When the (10-10) surface of Al3RhIr2Hf3 (space group P-62m, no. 189) (film 18.6 angstroms in thickness) is calculated with MACE-MPA-0 (machine-learned potential), the surface energy is 1.97 J/m2. We ran PBEsol on the (11-20) surface of FeCoNi3 (space group R3m) (7.4 Å film) and found that its surface energy is 2.74 J/m2. When the (100) surface of Al2Ag2Co (space group I4mm, no. 107) (film 11.8 angstroms in thickness) is calculated with PBEsol, the surface energy is 1.48 J/m2. We ran HSE06 on the (010) surface of VTi2Si2Ge (space group Cmmm, no. 65) (film 4.3 angstroms in thickness) (remark: doubtful: it includes the strain energy of another functional's geometry) and found that its surface energy is 1.12 J/m2. We ran SevenNet-0 (machine-learned potential) on the (11-20) surface of Bi2TbLi3 (space group P-3m1, no. 164) (film 9.2 angstroms in thickness) and found that its surface energy is 0.57 J/m2. When the (010) surface of Ga2AuMgBa (space group Imm2, no. 44) (film 11.4 angstroms in thickness) is calculated with PET-MAD-S 1.6 (machine-learned potential), the surface energy is 0.86 J/m2. We ran SevenNet-0 (machine-learned potential) on the (110) surface of GaCoRhFe (space group F-43m, no. 216) (film 4.1 angstroms in thickness) and found that its surface energy is 1.78 J/m2. When the (010) surface of Au2CoLa5 (space group Pbam, no. 55) (film 12.4 angstroms in thickness) is calculated with r2SCAN+rVV10, the surface energy is 0.99 J/m2. When the (10-10) surface of Zr2Ge (space group P-62m, no. 189) (film 19.2 angstroms in thickness) is calculated with PBEsol, the surface energy is 2.05 J/m2. When the (110) surface of RuPt4Pd (space group P4/mmm) (5.8 Å film) is calculated with r²SCAN, the surface energy is 2.22 J/m2. We ran HSE06 on the (100) surface of AlAg2Au5 (space group Pbam, no. 55) (film 5.6 angstroms in thickness) (remark: doubtful: it includes the strain energy of another functional's geometry) and found that its surface energy is 0.94 J/m2. When the (10-10) surface of Ga4In2As3Sb3 (space group P31m, no. 157) (film 12.7 angstroms in thickness) is calculated with r2SCAN+SOC (remark: doubtful: it includes the strain energy of another functional's geometry), the surface energy is 0.49 J/m2. When the (100) surface of Cu2Y2O5 (space group C2/m, no. 12) (film 5.7 angstroms in thickness) is calculated with PBEsol, the surface energy is 0.77 J/m2. When the (110) surface of InAu3Sb2 (space group I4/mmm, no. 139) (film 5.6 angstroms in thickness) is calculated with MACE-MPA-0 (machine-learned potential), the surface energy is 0.36 J/m2. When the (100) surface of AuZr8 (space group I4/mmm, no. 139) (film 19.1 angstroms in thickness) is calculated with PBEsol, the surface energy is 1.90 J/m2. We ran r²SCAN on the (10-10) surface of AlCrTaC (space group P6_3mc, no. 186) (film 5.1 angstroms in thickness) (remark: doubtful: the reference from which the result counts may be unsound) and found that its surface energy is 2.38 J/m2.